Calculated properties

Formula  Symmetry  Theory  Result
Hf2 N4 Ti1  No. 12  r²SCAN  atomic volume 11.1 Å³ per atom
Fe1 Mn1 O6 Sr1 Y1  No. 146  r2SCAN+U  net magnetic moment μ 0.80 μB per atom